Simulation summary

mTASK gives a neutral Pb antisite on the Se site (site 4 of 4) in MgPb2Se3 (space group P-3m1, #164) (48-atom cell) (remark: doubtful) a net spin moment of the cell of 1.969 μB. r2SCAN+D3(BJ)-ATM gives a neutral Sn vacancy in Zn3Sn2O7 (space group Cmc21) (48-atom cell) a net spin moment of the cell of 4 μB and a largest spin moment on one atom of 0.692 μB. PBEsol+SOC gives As at the Se position in Al2Se2Te (space group I41md, #109) (1 in 16) a net spin moment of the cell of 0.994 μB, a largest spin moment on one atom of 0.264 μB and a largest orbital moment on one atom, in size of 0.016 μB. r2SCAN+D3(BJ) gives vanadium at the Zr position (next to 6 S) in Zr3S4Se2 (space group P-3m1, #164) (8.33% V) (remark: doubtful: the moment doesn't fit the electron count, so bands are partly filled on this k-mesh) a net spin moment of the cell of 1.101 μB and a largest spin moment on one atom of 1.276 μB. DFT-r2SCAN predicts that In at the Ir position in IrCo2Al3 (space group P4/mmm, #123) (1 in 4) (remark: doubtful) has a net spin moment of the cell of 4.808 μB. HSEsol gives a neutral S vacancy (site 2 of 3) in a sheet of FeNb2S6 (27-atom cell) a net spin moment of the cell of 7.499 μB and a largest spin moment on one atom of 3.258 μB. LAK predicts that a neutral Li monovacancy in lithium orthotantalate (Li3TaO4) (space group I-43m, #217) (32-atom cell) has a net spin moment of the cell of 0.999 μB and a largest spin moment on one atom of 0.144 μB. B1WC gives a neutral As monovacancy (site 1 of 6) in In2Al5As6Sb (space group Cm, #8) (42-atom cell) (remark: doubtful: the moment doesn't fit the electron count, so bands are partly filled on this k-mesh) a net spin moment of the cell of 1.999 μB and a largest spin moment on one atom of 0.130 μB. r2SCAN+D3(BJ) predicts that a neutral Ga monovacancy (site 7 of 8) in Ga8PAs4Sb3 (space group R3m, #160) (48-atom cell) (remark: doubtful) has a net spin moment of the cell of 1 μB. r2SCAN+D3(BJ) predicts that Zn at the Ga position (4-fold site) in Ga4AlN3P2 (space group C2, #5) (1 in 12) has a net spin moment of the cell of 1 μB and a largest spin moment on one atom of 0.240 μB. LDA+U gives Ti at the Y position in Y3MoO6 (space group R-3, #148) (16.7% Ti) a net spin moment of the cell of 7 μB and a largest spin moment on one atom of 2.297 μB. DFT-r2SCAN predicts that N at the O position (2-fold site) in lithium sulfate (Li2SO4) (space group Cmcm, #63) (1 in 24) has a net spin moment of the cell of 1 μB and a largest spin moment on one atom of 0.529 μB. r2SCAN+D4 predicts that a neutral Al vacancy (site 1 of 5) in AlN (space group R3m) (70-atom cell) has a net spin moment of the cell of 3 μB and a largest spin moment on one atom of 0.532 μB. DFT-r2SCAN gives a neutral Na vacancy (4-fold site) in Na2HOBr (space group P21/m) (30-atom cell) (remark: doubtful: the moment doesn't fit the electron count, so bands are partly filled on this k-mesh) a net spin moment of the cell of 0.669 μB and a largest spin moment on one atom of 0.120 μB. r2SCAN+D4 gives O substituting for F (3-fold site) in KCd2F5 (space group Immm) (1 in 20) a net spin moment of the cell of 1 μB and a largest spin moment on one atom of 0.868 μB. DFT-PBEsol predicts that Ta at the In position in tetragonal silver indium sulfide (1 in 8) (remark: doubtful: the moment doesn't fit the electron count, so bands are partly filled on this k-mesh) has a net spin moment of the cell of 1.179 μB and a largest spin moment on one atom of 0.495 μB.